Simulation summary

Task: estimate the r2SCAN result for SnPdRuMg (No. 216).
Answer: absorption cross section per particle volume (C_abs/V) for a small sphere immersed in water, 400 to 700 nm 20 μm²/μm³ and absorption cross section per particle volume (C_abs/V) for a small sphere immersed in water, 700 to 1350 nm 7.2 μm²/μm³